With HSE06, we obtain for LiBa$_{4}$TaNb$_{2}$O$_{12}$ [I4/mmm, No. 139] (keeping the LiSr$_{4}$TaNb$_{2}$O$_{12}$ lattice) a calculated smallest valence-to-conduction band gap at the same k-point of 4.097 eV. With PET-OMat-S (machine-learned potential), we obtain for Ti$_{4}$CoGa$_{3}$ [P4/mmm, No. 123] a C$_{44}$ of 69.79 GPa, a Poisson's ratio ν$_{H}$ in the Hill approximation of 0.320, a longitudinal sound velocity v$_{l}$ (polycrystalline) of 5.421 km/s, a polycrystalline shear wave velocity of 2.791 km/s and a θ$_{D}$ from the mean sound velocity of 376.3 K.